Calculated properties

At the HSE06 level, Sn on Hf's site next to Zr on Hf's site in monoclinic HfO2 (P21/c) (charge -1, spin 1/2, about C1 symmetry, nucleus: Hf with 7 O at 2.06 to 2.23 Å, 4.0 Å from the atom with the most spin) (remark: this charge is never the stable one) shows a net spin on the atom (in its Voronoi cell) of 0.008 electrons and a net d spin on the atom (in its PAW sphere) of 0.006 electrons. At the DD-PBE0 on HSE06 geometries level, a germanium substitutional on lanthanum (GeLa) in hexagonal La2O3 (charge 0, spin 1/2, about C3v symmetry, nucleus: La with 7 O at 2.36 to 2.76 Å, 3.91 Å from the atom with the most spin, mean of 6 alike) (remark: this charge is never the stable one) shows a net spin on the atom (in its Voronoi cell) of 0.005 electrons. According to r2SCAN on HSE06 geometries, Mo on Sn's site in rutile SnO2 (P42/mnm) (charge 0, spin 1, about C2h symmetry, nucleus: Sn with 6 O at 2.06 to 2.07 Å, 3.72 Å from the atom with the most spin, mean of 2 alike) has a net spin on the atom (in its Voronoi cell) of 0.004 electrons. At the HSE06 level, an arsenic-on-gallium antisite complexed with an oxygen substitutional on arsenic (AsGa–OAs) in zincblende GaAs (F-43m, No. 216) (charge 0, spin 1/2, about C3v symmetry, nucleus: Ga with 1 O at 1.98 Å and 3 As at 2.45 to 2.51 Å, 3.82 Å from the atom with the most spin, mean of 3 alike) (remark: this charge is never the stable one; the cell is far too small for this state) shows a net spin on the atom (in its Voronoi cell) of 0.057 electrons, a net s spin on the atom (in its PAW sphere) of 0.026 electrons, a net p spin on the atom (in its PAW sphere) of 0.017 electrons and a net d spin on the atom (in its PAW sphere) of 0.001 electrons. According to PBEsol on HSE06 geometries, a phosphorus substitutional on silicon complexed with a titanium substitutional on silicon (PSi–TiSi) in beta-Si3N4 (P63/m, No. 176) (charge -2, spin 1/2, about C1 symmetry, nucleus: P with 3 N at 1.66 to 1.77 Å, part of the defect, 3.25 Å from the atom with the most spin) has a net spin on the atom (in its Voronoi cell) of 0.018 electrons. At the DD-PBE0 on HSE06 geometries level, an iron interstitial (Fe_{i}) in Ge-I (at the measured lattice, charge +1, spin 3/2, about C3v symmetry, nucleus: Ge with 4 Ge at 2.44 to 2.49 Å and 1 Fe at 2.92 Å, 2.92 Å from the atom with the most spin, mean of 3 alike) shows a net spin on the atom (in its Voronoi cell) of -0.014 electrons. According to DD-PBE0 on HSE06 geometries, a tellurium substitutional on phosphorus complexed with a hydrogen interstitial (Te_{P}–H_{i}) in zincblende GaP (F-43m, No. 216) (charge +1, spin 1/2, about Cs symmetry, nucleus: P with 1 H at 1.50 Å and 4 Ga at 2.36 to 2.62 Å, 2.62 Å from the atom with the most spin) (remark: this charge is never the stable one) has a net spin on the atom (in its Voronoi cell) of 0.092 electrons. According to HSE06, S on Si's site next to interstitial F in diamond cubic Si (Fd-3m) (charge 0, spin 1/2, about Cs symmetry, nucleus: Si with 4 Si at 2.36 to 2.37 Å, 8.06 Å from the atom with the most spin) (remark: probably depends on the cell's size; sensitive to the k-mesh) has a net spin on the atom (in its Voronoi cell) of 0.006 electrons, a net s spin on the atom (in its PAW sphere) of 0.002 electrons and a net p spin on the atom (in its PAW sphere) of 0.001 electrons.